Crystal & Functional & Remark & 0 K thermochemical threshold energy [eV] \\
\hline
gas-phase negative ion formation via e⁻ + BiH$_{3}$ → BiH$_{2}$⁻ + H & CCSD(T)//ωB97X-D3(BJ) & not checked against measurements & 1.17 \\